Simulation summary

| formula | symmetry | system | method | remark | result |
|---|---|---|---|---|---|
| D019 Ni3In | - | silver on the indium site, 1 in every 6 substituted | r2SCAN | doubtful | net spin magnetic moment per cell 6.183 Bohr magnetons |
| In3Ga3S2Se4 | P3m1, No. 156 | chlorine on the selenium site (site 1 of 4), 1 in every 12 substituted | LDA | doubtful | net spin magnetic moment per cell 0.336 Bohr magnetons; maximum local spin moment 0.016 Bohr magnetons |
| CaCdPH | P63mc, No. 186 | neutral missing cadmium atom, supercell size: 32 atoms | PBEsol+D3 | doubtful: the moment doesn't fit the electron count, so bands are partly filled on this k-mesh | net spin magnetic moment per cell 0.840 Bohr magnetons; maximum local spin moment 0.218 Bohr magnetons |
| Cd6SeTe5 | P3m1, No. 156 | neutral missing cadmium atom (site 4 of 6), supercell size: 36 atoms | MS1 | doubtful: the moment doesn't fit the electron count, so bands are partly filled on this k-mesh | net spin magnetic moment per cell 1.31 Bohr magnetons; maximum local spin moment 0.166 Bohr magnetons |
| francium palladium hydride Fr2PdH6 | Fm-3m, No. 225 | neutral missing hydrogen atom, supercell size: 36 atoms | MS0 | - | net spin magnetic moment per cell 0.998 Bohr magnetons |
| rubidium copper bromide Rb2CuBr3 | Pnma, No. 62 | neutral copper self-interstitial, supercell size: 48 atoms | LDA | doubtful: the moment doesn't fit the electron count, so bands are partly filled on this k-mesh | net spin magnetic moment per cell 0.554 Bohr magnetons; maximum local spin moment 0.272 Bohr magnetons |
| ZrGeO4 | I41/a | Ni substituting for Ge, 1 in 4 | r²SCAN+rVV10 | - | net spin magnetic moment per cell 4 Bohr magnetons; maximum local spin moment 2.093 Bohr magnetons |
| PbPdO2 | Imma | Cr substituting for Pd, 1 in 8 | HSEsol | - | net spin magnetic moment per cell 4 Bohr magnetons; maximum local spin moment 3.110 Bohr magnetons |
| cobalt pyroborate (Co2B2O5) | P-1, No. 2 | aluminum on the cobalt site (site 2 of 2), 1 in every 8 substituted | N12 | - | net spin magnetic moment per cell 20 Bohr magnetons; maximum local spin moment 2.541 Bohr magnetons |
| thoreaulite (Ta2SnO6) | - | vanadium on the tin site, 1 in every 4 substituted | r2SCAN | - | net spin magnetic moment per cell 3 Bohr magnetons; maximum local spin moment 2.183 Bohr magnetons |
| zinc cyanamide (ZnCN2) | C2, No. 5 | selenium on the nitrogen site, 1 in every 16 substituted | r²SCAN+rVV10 | - | net spin magnetic moment per cell 1 Bohr magnetons; maximum local spin moment 0.166 Bohr magnetons |
| Mg3Zn3S4Se2 | P3m1, No. 156 | gallium on the zinc site (site 2 of 3), 1 in every 12 substituted | r²SCAN+D3(BJ) | doubtful: the moment doesn't fit the electron count, so bands are partly filled on this k-mesh | net spin magnetic moment per cell 0.559 Bohr magnetons; maximum local spin moment 0.156 Bohr magnetons |
| fergusonite gadolinium niobate | - | rhenium on the niobium site, 1 in every 4 substituted | SCAN+rVV10 | - | net spin magnetic moment per cell 30 Bohr magnetons; maximum local spin moment 6.843 Bohr magnetons |
| scandium indium gallium nitride ScInGaN3 | P-3m1, No. 164 | silicon on the nitrogen site (next to 3 Ga and 3 In), 1 in every 24 substituted | PBEsol | doubtful | net spin magnetic moment per cell 0.123 Bohr magnetons; maximum local spin moment 0.026 Bohr magnetons |
| Ba3V4O13 | C2/c | Br substituting for O (site 1 of 7), 1 in 26 | PBEsol | - | net spin magnetic moment per cell 1 Bohr magnetons; maximum local spin moment 0.311 Bohr magnetons |
| lanthanum copper manganese phosphide La2Cu9Mn3P7 | P-6, No. 174 | antimony on the phosphorus site (next to 3 Cu and 6 Mn), 1 in every 14 substituted | HISS | not the ground state | net spin magnetic moment per cell 29.75 Bohr magnetons; maximum local spin moment 4.437 Bohr magnetons |
| chromium ruthenium iron germanide CrRuFeGe | R3m, No. 160 | neutral chromium-on-iron antisite defect, supercell size: 32 atoms | r2SCAN | doubtful: the moment doesn't fit the electron count, so bands are partly filled on this k-mesh | net spin magnetic moment per cell 1.778 Bohr magnetons; maximum local spin moment 2.751 Bohr magnetons |
| potassium chromium oxide K3CrO8 | I-42m, No. 121 | neutral lithium at an interstitial site, supercell size: 24 atoms | PBEsol+U | - | net spin magnetic moment per cell 2.999 Bohr magnetons; maximum local spin moment 2.218 Bohr magnetons |
| chalcopyrite silver aluminium sulfide | - | titanium on the silver site, 1 in every 10 substituted | LDA | - | net spin magnetic moment per cell 2.926 Bohr magnetons; maximum local spin moment 1.984 Bohr magnetons |
| ICl | Cmcm | Te substituting for I, 1 in 16 | rVV10 | - | net spin magnetic moment per cell 1 Bohr magnetons; maximum local spin moment 0.427 Bohr magnetons |
| Mg2Al2Se3Te2 | P-3m1, No. 164 | neutral aluminum-on-magnesium antisite defect, supercell size: 36 atoms | r²SCAN+D3(BJ) | doubtful: the moment doesn't fit the electron count, so bands are partly filled on this k-mesh | net spin magnetic moment per cell 0.675 Bohr magnetons; maximum local spin moment 0.134 Bohr magnetons |
| barium lanthanum ruthenium oxide Ba2LaRuO6 | R-3, No. 148 | titanium on the lanthanum site, 1 in every 4 substituted | optPBE-vdW | not the ground state; doubtful: the moment doesn't fit the electron count, so bands are partly filled on this k-mesh | net spin magnetic moment per cell 7.809 Bohr magnetons; maximum local spin moment 1.655 Bohr magnetons |
| RbKNaSb | F-43m | neutral Na vacancy, 32-atom cell | EV93 | - | net spin magnetic moment per cell 0.989 Bohr magnetons; maximum local spin moment 0.064 Bohr magnetons |
| palmierite-type Ba3Nb2O8 | - | hafnium on the niobium site, 1 in every 4 substituted | GAM | - | net spin magnetic moment per cell 1 Bohr magnetons; maximum local spin moment 0.265 Bohr magnetons |
| pyroxene NaMnGe2O6 | - | nitrogen on the oxygen site (4-fold site), with 4.17% nitrogen | GAM | - | net spin magnetic moment per cell 15 Bohr magnetons; maximum local spin moment 3.827 Bohr magnetons |
| ordered Ga0.25Al0.75N | I-42m, No. 121 | neutral missing aluminum atom (site 1 of 2), supercell size: 40 atoms | optB86b-vdW | - | net spin magnetic moment per cell 3 Bohr magnetons; maximum local spin moment 0.423 Bohr magnetons |
| Mg2Y3CrS8 | R-3m | As substituting for S (next to 1 Mg and 3 Y), 1 in 16 | r2SCAN | doubtful | net spin magnetic moment per cell 7 Bohr magnetons |
| SnClI | Pnma, No. 62 | selenium on the chlorine site, 1 in every 8 substituted | r²SCAN+rVV10 | - | net spin magnetic moment per cell 0.998 Bohr magnetons; maximum local spin moment 0.213 Bohr magnetons |
| NaFeSe2O8 | C2/m, No. 12 | chlorine on the oxygen site (site 3 of 3), 1 in every 24 substituted | PBEsol | - | net spin magnetic moment per cell 14 Bohr magnetons; maximum local spin moment 3.747 Bohr magnetons |
| potassium silver ruthenium fluoride KAgRuF6 | P312, No. 149 | neutral hydrogen at an interstitial site, supercell size: 27 atoms | r2SCAN | - | net spin magnetic moment per cell 5 Bohr magnetons; maximum local spin moment 1.307 Bohr magnetons |
| barium magnesium iron oxide Ba3MgFe2O9 | P-3m1, No. 164 | neutral missing barium atom (site 2 of 2), supercell size: 30 atoms | PBEsol | doubtful: the moment doesn't fit the electron count, so bands are partly filled on this k-mesh | net spin magnetic moment per cell 0.814 Bohr magnetons; maximum local spin moment 2.094 Bohr magnetons |
| Ba2RuAlO6 | R-3m | neutral Al vacancy (site 1 of 2), 40-atom cell | r2SCAN | not the ground state | net spin magnetic moment per cell 9 Bohr magnetons; maximum local spin moment 1.683 Bohr magnetons |